When the aqueous cleavage of the Ge-S bond of Ge(OH)3-SGeH3 (a cluster model of sulfur-passivated germanium) by HCl (3 further explicit waters, etchant at 1 mol/L, its parts already together, associative path) is calculated with LC-ωPBE-D3(BJ)/SMD//B3LYP-D4 (remark: this method missed its lab check; the change with temperature is unreliable), the log₁₀(k_TST/s⁻¹) per bond (80 °C, [preassociated etchant] = 1 M) is 0.4.
When the aqueous cleavage of the Si-O bond of Si(OH)2(O⁻)-OSiH3 (a cluster model of SiO2 in an alkali) by HF (3 further explicit waters, etchant at 1 mol/L, associative path) is calculated with LC-ωPBE-D3(BJ)/SMD//B3LYP-D4 (remark: this method missed its lab check; the change with temperature is unreliable), the decadic logarithm of the Eyring–Polanyi rate per bond in s⁻¹ at 80 °C with etchant at 1 mol dm⁻³ is 5.7.
When the aqueous cleavage of the Si-O bond of Si(CH3)-O at a corner of the cage Si4O6, whose other corners bear H (a cluster model of a low-k organosilicate) by OH⁻ (3 further explicit waters, etchant at 1 mol/L, associative path) is calculated with PBE0-D3(BJ)/SMD//B3LYP-D4 (remark: this method missed its lab check; the change with temperature is unreliable), the decadic logarithm of the Eyring–Polanyi rate per bond in s⁻¹ at 80 °C with etchant at 1 mol dm⁻³ is 3.1.
When HF attack on a SiH2F-GeH3 cluster representing SiGe with Si–Ge bond rupture in aqueous medium (3 further explicit waters, etchant at 1 mol/L, associative path) is calculated with PBE0-D3(BJ)/SMD//B3LYP-D4 (remark: this method missed its lab check; the change with temperature is unreliable; ωB97M-V's barriers for Ge and SiGe are far above those from measured etch rates), the decadic logarithm of the Eyring–Polanyi rate per bond in s⁻¹ at 80 °C with etchant at 1 mol dm⁻³ is 1.0.